First-principles data

Calculations on the (11-20) face of SrAlGe (No. 187) (8.6 Å thick) with r2SCAN yield a DOS within ~0.2 eV of E_F of 0.446 states/eV per atom.
With PBEsol, we obtain for a film with its surfaces parallel to the (10-10) planes of Al6C3SeS2 (film thickness ca. 10 Å, Miller–Bravais indices {11-20} in the hexagonal parent, Ga substitution at the outermost Al positions) an average nearest-neighbour interatomic distance of 2.020 angstrom, a distance between the outermost atomic planes of 9.205 angstrom and a distance from a substituted site to the nearest host atom in the film of 1.830 angstrom.